crystal	system	theory	remark	result
a single Mo adatom on Mo(110) with Pd in a quarter of its top layer	-	PBEsol	the same calculation in r2SCAN+rVV10 missed its lab check on metal adatoms; the added element's arrangement is assumed	adatom adsorption energy, E_ads = E(slab+atom) − E(slab) − E(atom) -5.927 eV
CF4 adsorbed on bare Si(100), with buckled dimers (p(2×2))	coverage 0.85 per nm², intact	HSE06-D3//r2SCAN+rVV10	the same calculation in r2SCAN+rVV10 missed its lab check	adsorption energy (negative if bound) -0.18 eV
dissociative attachment process e + MnCl(CO)5 → Cl + Mn(CO)5⁻ in the gas phase	-	PBE0-D3(BJ)//ωB97X-D3(BJ)	not checked against measurements; the double hybrid and the other functionals disagree	thermochemical reaction threshold ΔE(0 K) 0.55 eV
amorphous InGaZnO4 of low density (4.75 g/cm³)	O atom (bonded to 2 Ga and 1 Zn; 3.34 Å from the defect) at interstitial H (charge -1; as a hydroxyl; nearest metals Ga at 2.4 Å, Zn at 2.7 Å, In at 2.7 Å, In at 2.9 Å and Ga at 2.9 Å)	r2SCAN	not checked against measurements; a learned potential made the glass; it may ionize in a larger cell; metals trap two of the electrons, and in HSE06 such forms are almost never as stable as charge +1; without the cell's charged background, about 0.2 eV higher per unit of positive charge; with the core hole its sign may differ	O 1s XPS binding energy shift (initial-state approximation) referenced to the mean of all O sites in the defect-free film 0.12 eV; ΔE_B(O 1s, initial state) with respect to the same site in the defect-free cell -0.02 eV
the gas-phase reaction MoFCl5 → MoCl5 + F	-	a collision-limit estimate on r2SCAN-D4//PBE0-D3(BJ)	not checked against measurements	log10 of an upper bound on the high-pressure rate constant in s⁻¹ at 200 °C -17.5; log10 of an upper bound on the high-pressure rate constant in s⁻¹ at 300 °C -11.4; log10 of an upper bound on the high-pressure rate constant in s⁻¹ at 400 °C -7.1
gas-phase reaction Al(CH3)3 + Si(NH2)4 → Al(CH3)2(NH2) + Si(CH3)(NH2)3	second reactant: a molecular model of an amino group; surface modeled: silicon nitride	ωB97X-D3(BJ)	-	molar reaction entropy Δ_rS at T = 298 K and p = 1 bar 15.2 J/(mol K); zero-point energy difference (products minus reactants) 1.3 kJ/mol
α-quartz SiO2(0001) with 9.7 F per nm²	etch step (*O)SiF3 + HF(g) + HF(g) → *OH + HF(g) + SiF4(g) (HF breaking the last Si-O back bond, with a second HF as the proton's relay; once the site has reacted with 1 HF), 1.44 nm² cell	RPBE//r2SCAN+rVV10	not checked against measurements	reaction energy ΔE_r (free reactants → free products) -0.73 eV; ΔE (separated reactants → adsorbed products) -0.57 eV; E_des (both gaseous products together) -0.15 eV
B–P pair (neutral atoms, isolated)	lowest electronic state found, classical scattering by the repulsive part of the potential, by centre-of-mass energy	scalar-relativistic Hartree-Fock	not checked against measurements	transport cross section at 100 eV 1.82 Å²; transport cross section at 300 eV 0.868 Å²; transport cross section at 1000 eV 0.350 Å²; transport cross section at 3000 eV 0.122 Å²